Calculated properties

At the r²SCAN level, Cu₄GeTe₅ [No. 166] shows a density of 7.482 g/cm³, a mean distance to the nearest neighbour of 2.751 Å, a lattice constant a of 3.947 Å, a lattice constant c of 47.60 Å and a mean distance from the Cu site to its 6 nearest neighbours of 2.749 Å.

According to r²SCAN+rVV10, AlGa₅N₅As [No. 156] (at 12 GPa) has a volume of 12.0 Å³ per atom.

According to r²SCAN, GdSbSO₂ [No. 8] has a theoretical band gap of 1.92 eV.

At the SevenNet-0 (machine-learned potential) level, TiWInC [P63mc] shows a volume of 14.9 Å³ per atom.

According to r²SCAN0, CaWSe₄ [No. 13] has a theoretical band gap of 1.44 eV.

According to PBEsol, CaPb₂Te₃ [No. 71] (+1% uniaxial strain along [010]) has an electron effective mass of 0.15 electron masses.

At the r²SCAN+D3(BJ) level, P₄Se₂S₃ [No. 15] shows a formation energy of -0.05 eV per atom.

According to PBEsol, LiAg₂InCl₆ [No. 146] has a hole mass (harmonic mean over directions) of 2.823 m_e.

According to rVV10, C₇H₄I₂O [No. 4] has an electron effective mass of 3.68 electron masses.

According to LDA, CrFe₂Ni₉ [No. 123] has a density of states within about 0.4 eV of the Fermi level of 1.086 states/eV per atom, a spin polarisation near the Fermi level of -14.45 %, a shear modulus (Hill average) of 119.9 GPa, a Young's modulus (Hill average) of 310.6 GPa, an elastic constant C11 of 354.9 GPa and an elastic constant C12 of 203.8 GPa.

According to TM, Ca₃Ga₃Si₂SbO₁₄ [No. 150] has an electron effective mass of 0.42 electron masses.

According to PBEsol, YPtPO [P4/nmm] has a reflectance at 589 nm of 23.31 %, a refractive index at 589 nm of 2.854, an extinction coefficient at 589 nm of 0.183, a refractive index at 193 nm of 2.325 and an extinction coefficient at 193 nm of 1.479.

According to PBEsol, Li₂RaPbSe₄ [No. 121] has an elastic Debye temperature of 179.6 K.

At the EAM (force field) level, Ag₇Pt₂ [No. 139] (remark: without LO-TO splitting) shows a highest zone-center phonon of 177 cm⁻¹.

According to HSE06, RbMgP [No. 129] has a theoretical band gap of 2.29 eV.

At the HSE06+D3(BJ) level, AuCl₃ [No. 14] shows an onset of strong absorption (10 per μm) of 2.817 eV, a reflectance at 589 nm of 16.78 %, a refractive index at 589 nm of 2.388, an extinction coefficient at 589 nm of 0.000, a refractive index at 193 nm of 0.911 and an extinction coefficient at 193 nm of 0.225.